DFT results

We ran BEEF-vdW on CoGaGe (space group Pnma) (-1.5% biaxial strain in the (001) plane) and found that its average volume per atom is 15 Å³ per atom.